crystal, theory, log₁₀ of the valence-band hole concentration in cm⁻³, acceptor transition level relative to the VBM [eV], dopant chemical potential relative to saturation [eV]
ZnSe grown at 1000 °C (anion share 0.45) with Li at a doping level of 10^15.87 cm⁻³, VASP (PBEsol), 16.52, 0.0820, -1.30
"SnSe, doped with 10^20.25 cm⁻³ Ag, grown at 495 °C with anion share 0.5", VASP (PBEsol with hybrid band edges), 19.30, 0.00916, 0.432